Computed values

At the PBE level, HfSi2CGe2 [Cm] shows an average volume per atom of 18.2 Å³ per atom.
According to PBE, KMo2AgC2 [P-6m2, hexagonal] (under uniaxial strain of +1.5% in the [0001] direction) has an average strain perpendicular to the loading direction of -0.286 %.
At the PBEsol level, In2AlP2As [Imm2, orthorhombic] (under uniaxial strain of -1% in the [010] direction) shows a unit cell dimension a of 4.116 Å, a b-axis lattice constant of 12.16 Å, a c-axis length of 5.838 Å, a mass density of 4.473 g cm⁻³, an average nearest-neighbor distance ⟨dNN⟩ of 2.436 Å and a shortest center-to-vertex distance in the As coordination polyhedron of 2.470 Å.
At the PBE level, W2MoSi6 [C2/m] (-1.2% uniaxial strain along [001]) shows a maximum distance from W to its first-shell neighbors of 2.638 Å and an average strain perpendicular to the loading direction of 0.233 %.